First-principles data

low quartz (SiO2), pair made of a carbon atom occupying an oxygen lattice site and a magnesium atom occupying a silicon lattice site (C_O–Mg_Si), charge 0, spin 1, about C1 symmetry, nucleus: O with 1 C at 1.35 Å, 1 Si at 1.69 Å and 1 Mg at 2.13 Å, 1.35 Å from the atom with the most spin by DD-PBE0 on HSE06 geometries (remark: the ground state is unsure) => ¹⁷O A_iso -10.4 MHz, electron–nuclear dipolar coupling constant T for ¹⁷O (A∥ = A_iso + 2T) 8.08 MHz, CQ(¹⁷O) -8.86 MHz, site spin magnetisation (Voronoi-cell integration) 0.167 electrons
monoclinic HfO2 in P21/c, interstitial N, charge 0, spin 1/2, about C1 symmetry, nucleus: O with 3 Hf at 2.04 to 2.11 Å, 3.18 Å from the atom with the most spin by HSE06 => ¹⁷O A_iso -2.11 MHz, electron–nuclear dipolar coupling constant T for ¹⁷O (A∥ = A_iso + 2T) -0.94 MHz, site spin magnetisation (Voronoi-cell integration) 0.004 electrons, p-orbital spin population in the atom's PAW sphere 0.003 electrons
α-Al2O3, pair made of the oxygen self-interstitial and the oxygen self-interstitial (O_i–O_i), charge +2, spin 1, about C1 symmetry, nucleus: O with 4 Al at 1.87 to 1.99 Å, 2.41 Å from the atom with the most spin by r2SCAN on HSE06 geometries (remark: in a test radical the isotropic part was over 25% off the all-electron value) => ¹⁷O A_iso -7.51 MHz, electron–nuclear dipolar coupling constant T for ¹⁷O (A∥ = A_iso + 2T) -6.91 MHz